Computed values

[r²SCAN+rVV10] freestanding (101)-oriented HfO2 thin film 8 cation layers thick, cut from the ferroelectric orthorhombic Pca2_1 phase, polar c axis, 1 NH substituting for O per face in a 36 Å² surface cell (remark: not checked against measurements): polymorph energy of the bulk from which the slab was cut, measured from the monoclinic (P21/c) bulk = 44.8 meV per cation